We ran r2SCAN+rVV10 with HSE06 band edges on the γ′-Cu<sub>3</sub>Al(100)/α-B<sub>6</sub>O(10-11) interface (remark: this method failed a lab check: a barrier's change between two metals on one substrate) and found that its n-type Schottky barrier is 1.43 eV and its p-type Schottky barrier is 1.37 eV. When the cubic LaZn(110)/cubic BAs(110) interface is calculated with r2SCAN+rVV10, the d<sub>min</sub> (film–substrate) is 2.24 Å and the dipole-induced potential shift at the interface is -1.92 eV. When Tb<sub>3</sub>Zn<sub>2</sub>Ga [P-3m1, trigonal] is calculated with DFT (r2SCAN), the bulk elastic modulus is 67 GPa. When the tetragonal WO<sub>3</sub>(001)/rhombohedral SbI<sub>3</sub>(10-11) interface is calculated with r2SCAN+rVV10, the W<sub>sep</sub> is 0.179 J m⁻², the d<sub>min</sub> (film–substrate) is 2.72 Å and the dipole-induced potential shift at the interface is 0.481 eV. We ran r2SCAN+rVV10 on R-3m PdCoO2(0001) on Fm-3m ScB12(111), fit 2 and found that its W<sub>sep</sub> is 5.60 J m⁻², its d<sub>min</sub> (film–substrate) is 2.06 Å and its work function of PdCoO<sub>2</sub> minus that of ScB<sub>12</sub> is -1.73 eV. We ran r2SCAN+rVV10 on the TiSi<sub>2</sub>(010) (Cmcm)/hexagonal Li<sub>3</sub>P(0001) interface and found that its d<sub>min</sub> (film–substrate) is 2.41 Å and its dipole-induced potential shift at the interface is 1.66 eV. When tetragonal BiOBr(001) deposited on PbFCl-type LaSF(001), coincidence cell 3 is calculated with r2SCAN+rVV10 with HSE06 band edges, the ΔE<sub>v</sub> (BiOBr relative to LaSF) is -1.08 eV and the ΔE<sub>c</sub> (BiOBr relative to LaSF) is -0.636 eV. We ran r2SCAN+rVV10 on the body-centered tetragonal In(101)/cubic CeO<sub>2</sub>(111) interface and found that its d<sub>min</sub> (film–substrate) is 2.24 Å and its dipole-induced potential shift at the interface is -0.520 eV. When In<sub>0.625</sub>Al<sub>0.1875</sub>Ga<sub>0.1875</sub>As/In<sub>0.375</sub>Al<sub>0.625</sub>As<sub>0.75</sub>P<sub>0.25</sub> on InP(001) is calculated with HSE06+SOC, the ΔE<sub>c</sub> (In<sub>0.375</sub>Al<sub>0.625</sub>As<sub>0.75</sub>P<sub>0.25</sub> relative to In<sub>0.625</sub>Al<sub>0.1875</sub>Ga<sub>0.1875</sub>As) is 0.662 eV, the ΔE<sub>v</sub> (In<sub>0.625</sub>Al<sub>0.1875</sub>Ga<sub>0.1875</sub>As relative to In<sub>0.375</sub>Al<sub>0.625</sub>As<sub>0.75</sub>P<sub>0.25</sub>) is 0.233 eV, the calculated energy gap of In<sub>0.625</sub>Al<sub>0.1875</sub>Ga<sub>0.1875</sub>As is 0.856 eV and the calculated energy gap of In<sub>0.375</sub>Al<sub>0.625</sub>As<sub>0.75</sub>P<sub>0.25</sub> is 1.75 eV. We ran r2SCAN+rVV10 with HSE06 band edges on hexagonal Na<sub>3</sub>Sb(0001) deposited on cubic SiC<sub>2</sub>N<sub>4</sub>(111) and found that its ΔE<sub>v</sub> (Na<sub>3</sub>Sb relative to SiC<sub>2</sub>N<sub>4</sub>) is 3.45 eV and its ΔE<sub>c</sub> (Na<sub>3</sub>Sb relative to SiC<sub>2</sub>N<sub>4</sub>) is -1.23 eV. When Au on an Al<sub>2</sub>O<sub>3</sub> substrate is calculated with r2SCAN with HSE06 band edges (remark: a learned potential made the glass; doubtful), the p-type Schottky barrier is 3.17 eV. We ran hybrid DFT (HSE06) on Cd<sub>28</sub>O<sub>5</sub>S<sub>23</sub> [P-4m2, tetragonal] and found that its calculated E<sub>g</sub> (direct) is 1.22 eV and its calculated E<sub>g</sub> (with SOC) is 1.20 eV. We ran r2SCAN with HSE06 band edges on Hf on Cd2SeTe(110) (remark: this method failed a lab check: a barrier's change between two contacts on one III–V crystal; this method failed a lab check: a barrier's change between two nitrides or other such compounds on Si or Ge) and found that its n-type Schottky barrier is -0.271 eV and its p-type Schottky barrier is 1.37 eV. When the hexagonal AlB<sub>2</sub>(0001)/α-Ti<sub>3</sub>AlC<sub>2</sub>(0001) interface is calculated with r2SCAN+rVV10, the W<sub>sep</sub> is 6.69 J m⁻², the d<sub>min</sub> (film–substrate) is 2.47 Å and the work function of AlB<sub>2</sub> minus that of Ti<sub>3</sub>AlC<sub>2</sub> is 1.19 eV. When Sc<sub>6</sub>ON<sub>2</sub> [P-3m1, trigonal] is calculated with DFT (r2SCAN), the density ρ is 3.65 g cm⁻³, the E<sub>hull</sub> (compound itself excluded from the hull) is 103 meV/atom, the E<sub>coh</sub> is 5.70 eV atom⁻¹ and the DOS at the Fermi level is 0.40 per eV per atom. When cubic RbF(100) deposited on tetragonal ScVO<sub>4</sub>(101) is calculated with r2SCAN+rVV10 with HSE06 band edges, the ΔE<sub>v</sub> (RbF relative to ScVO<sub>4</sub>) is -1.75 eV and the ΔE<sub>c</sub> (RbF relative to ScVO<sub>4</sub>) is 1.85 eV. When the cubic SrCl<sub>2</sub>(111)/rhombohedral Sb<sub>2</sub>Te<sub>2</sub>Se(0001) interface is calculated with r2SCAN+rVV10, the W<sub>sep</sub> is 0.171 J m⁻², the d<sub>min</sub> (film–substrate) is 3.65 Å and the dipole-induced potential shift at the interface is 0.104 eV. We ran r2SCAN+rVV10 with HSE06 band edges on I4/mmm K2HgO2(001) on F-43m GaAs(110) and found that its ΔE<sub>v</sub> (K<sub>2</sub>HgO<sub>2</sub> relative to GaAs) is 0.475 eV and its ΔE<sub>c</sub> (K<sub>2</sub>HgO<sub>2</sub> relative to GaAs) is 2.46 eV. When the fcc Ag(100)/cubic Li<sub>3</sub>Sb(100) interface, coincidence cell 3 is calculated with r2SCAN+rVV10, the d<sub>min</sub> (film–substrate) is 2.44 Å and the dipole-induced potential shift at the interface is 1.67 eV. We ran DFT (r2SCAN) on amorphous SiO2/HfO2 with an oxide layer of 75% Ba and 25% Ge (remark: a learned potential made the glass) and found that its V<sub>th</sub> shift is -1.15 V, its thickness gain is 3.01 Å and its formation energy E<sub>f</sub> per cation (crystalline oxide reference) is -1.24 eV. We ran r2SCAN+rVV10 with HSE06 band edges on cubic MgAl<sub>2</sub>O<sub>4</sub>(110) deposited on cubic AlAs(110) and found that its ΔE<sub>v</sub> (MgAl<sub>2</sub>O<sub>4</sub> relative to AlAs) is -3.80 eV and its ΔE<sub>c</sub> (MgAl<sub>2</sub>O<sub>4</sub> relative to AlAs) is 1.49 eV. When CaPdO<sub>3</sub> [Pnma, orthorhombic] is calculated with hybrid DFT (HSE06), the calculated E<sub>g</sub> (direct) is 1.70 eV. When cubic BaO(100) deposited on cubic NaCl(100) is calculated with r2SCAN+rVV10 with HSE06 band edges, the ΔE<sub>v</sub> (BaO relative to NaCl) is 2.09 eV and the ΔE<sub>c</sub> (BaO relative to NaCl) is -1.37 eV. When R-3c Ga2O3(0001) on R-3m Ca2AsI(0001) is calculated with r2SCAN+rVV10, the W<sub>sep</sub> is 0.246 J m⁻², the d<sub>min</sub> (film–substrate) is 2.84 Å and the dipole-induced potential shift at the interface is 0.930 eV.